With HISS, we obtain for a trivalent germanium defect bonded to three oxygen atoms near the boundary between nitrided GeO2 and (001) germanium (5.1 Å into the amorphous GeO2 from interface 1, total charge 0, reaction: Ge• + HF → Ge-F + H) (remark: one path at one site in one model; an end point may not be fully relaxed; not checked against measurements) a reaction energy from isolated reactants to isolated products of 0.50 eV. Calculations on a •N=Si2 center near the Si3N4 interface with polar Al0.25Ga0.75N surfaces (1.8 Å into the amorphous Si3N4 from interface 2, the N face, (000-1), of Al0.25Ga0.75N against Si3N4, total charge 0, reaction: N• + H2 → N-H + H) with DFT-r2SCAN (remark: one path at one site in one model; not checked against measurements) yield a reaction energy from isolated reactants to isolated products of 0.01 eV. With RPBE, we obtain for an N dangling bond (backed by two Si) near the interface of Si3N4 on GaN(1-100) (3.4 Å into the amorphous Si3N4 from interface 2, total charge 0, reaction: N• + H2 → N-H + H) (remark: one path at one site in one model; not checked against measurements) a reaction energy from isolated reactants to isolated products of 0.12 eV. Calculations on a Si3≡Si• dangling bond near the SiO2/Si(001) interface, model 3 (0.8 Å into the Si from interface 2, total charge 0, reaction: Si• + HCl → Si-Cl + H) with LC-ωPBE (remark: one path at one site in one model; may include a change elsewhere in the stack; not checked against measurements) yield a reaction energy from isolated reactants to isolated products of 1.14 eV. With DFT-HSE06, we obtain for threefold-coordinated Si with back bonds to one Ge, one O and one Si near the interface of HfO2/SiO2 on Si-strained Si0.5Ge0.5(001) (0.7 Å into the Si0.5Ge0.5 from interface 1, the upper (001) face of Si0.5Ge0.5 against SiO2, total charge 0, reaction: Si• + H2 → Si-H + H) (remark: one path at one site in one model; this method missed its lab check) a reaction energy from isolated reactants to isolated products of 1.01 eV. With HISS, we obtain for DB_As (back bonds to two Ga) near the interface between Al2O3 and (001)-oriented GaAs with As termination (0.7 Å into the GaAs from interface 1, the upper As-terminated (001) face of GaAs against Al2O3, total charge 0, reaction: As• + H2 → As-H + H) (remark: one path at one site in one model; not checked against measurements) a reaction energy from isolated reactants to isolated products of 1.61 eV.